Calculated properties

gas-phase dissociative ionization e⁻ + TaCl3(OiPr)2 → TaCl3(OiPr) + OiPr⁺ (rearranged) + 2 e⁻ / PBE0-D3(BJ)//ωB97X-D3(BJ) (remark: not checked against measurements) / E<sub>th</sub> (thermochemical, 0 K): 9.86 eV
gas-phase dissociative ionization e⁻ + La(OH)(OEt)2 → La(OEt)2 + OH⁺ + 2 e⁻ / B2GP-PLYP-D3(BJ)//ωB97X-D3(BJ) (remark: not checked against measurements) / E<sub>th</sub> (thermochemical, 0 K): 18.02 eV
gas-phase dissociative ionization e⁻ + Cr(CO)5(CNMe) → Cr(CO)4(CNMe)⁺ + CO + 2 e⁻, CNMe: methyl isocyanide / PBE0-D3(BJ)//ωB97X-D3(BJ) (remark: the double hybrid and the other functionals disagree; a ground state's spin is unsure) / E<sub>th</sub> (thermochemical, 0 K): 8.89 eV
the gas-phase ion-pair formation e⁻ + HfMe(NMe2) → HfMe⁻ + NMe2⁺ (rearranged) + e⁻ / r2SCAN-D4//ωB97X-D3(BJ) (remark: not checked against measurements; the spin-orbit correction may lower a closed shell slightly too much) / E<sub>th</sub> (thermochemical, 0 K): 9.60 eV
gas-phase DEA channel Mn(CF<sub>3</sub>)(CO)<sub>5</sub> + e⁻ → Mn(CF<sub>3</sub>)(CO)<sub>4</sub>⁻ + CO / PBE0-D3(BJ)//ωB97X-D3(BJ) (remark: not checked against measurements) / E<sub>th</sub> (thermochemical, 0 K): -1.06 eV
gas-phase ion-pair formation e⁻ + Mn(OH)(Me-amd) → Mn(Me-amd)⁺ + OH⁻ + e⁻, Me-amd: N,N'-dimethylacetamidinato / B2GP-PLYP-D3(BJ)//ωB97X-D3(BJ) (remark: not checked against measurements) / E<sub>th</sub> (thermochemical, 0 K): 8.61 eV
gas-phase dissociative ionization e⁻ + La(NHMe)3 → La(NHMe)2 + NHMe⁺ (rearranged) + 2 e⁻ / PBE0-D3(BJ)//ωB97X-D3(BJ) (remark: not checked against measurements) / E<sub>th</sub> (thermochemical, 0 K): 9.60 eV
the gas-phase dissociative electron attachment e⁻ + Zr(NMe2)3(SMe) → Zr(NMe2)2(SMe)⁻ + NMe2 / r2SCAN-D4//ωB97X-D3(BJ) (remark: not checked against measurements; a ground state's spin is unsure) / E<sub>th</sub> (thermochemical, 0 K): 3.45 eV
gas-phase dissociative ionization e⁻ + SH(NMe2) → SH + NMe2⁺ (rearranged) + 2 e⁻ / ωB97M-V//ωB97X-D3(BJ) (remark: not checked against measurements) / E<sub>th</sub> (thermochemical, 0 K): 8.29 eV
the gas-phase dissociative electron attachment e⁻ + BMe2(OPh) → BMe(OPh)⁻ + CH3 / r2SCAN-D4//ωB97X-D3(BJ) (remark: not checked against measurements) / E<sub>th</sub> (thermochemical, 0 K): 3.87 eV
gas-phase ion-pair dissociation e⁻ + ReO<sub>2</sub>Cl<sub>3</sub> → ReOCl<sub>3</sub>⁺ + O⁻ + e⁻ / CCSD(T)//ωB97X-D3(BJ) (remark: not checked against measurements; some of this molecule's thresholds have a large triples correction) / E<sub>th</sub> (thermochemical, 0 K): 12.12 eV
gas-phase dissociative ionization e⁻ + Ti(OMe)4(SMe2) → Ti(OMe)4⁺ + Me2S + 2 e⁻ / PBE0-D3(BJ)//ωB97X-D3(BJ) (remark: not checked against measurements) / E<sub>th</sub> (thermochemical, 0 K): 9.00 eV
gas-phase dissociative electron attachment e⁻ + HfF4(PMe3) → HfF3(PMe3)⁻ (as loosely held pieces) + F / B2GP-PLYP-D3(BJ)//ωB97X-D3(BJ) (remark: not checked against measurements) / E<sub>th</sub> (thermochemical, 0 K): 6.48 eV
gas-phase dissociative electron attachment e⁻ + RhCp(NCMe) → Rh(NCMe) + Cp⁻, NCMe: acetonitrile / ωB97M-V//ωB97X-D3(BJ) (remark: not checked against measurements) / E<sub>th</sub> (thermochemical, 0 K): 1.57 eV
gas-phase dissociative electron attachment e⁻ + PtCl2(cod) → PtCl(cod) + Cl⁻, cod: 1,5-cyclooctadiene / B2GP-PLYP-D3(BJ)//ωB97X-D3(BJ) (remark: not checked against measurements) / E<sub>th</sub> (thermochemical, 0 K): 0.20 eV
electron-impact ion-pair formation from the gas-phase Fe(CO)<sub>3</sub>–pyridine adduct, giving Fe(CO)<sub>3</sub>⁻ and the pyridine radical cation with the electron scattered, py: pyridine / B2GP-PLYP-D3(BJ)//ωB97X-D3(BJ) (remark: not checked against measurements; spin-contaminated; a ground state's spin is unsure) / E<sub>th</sub> (thermochemical, 0 K): 8.67 eV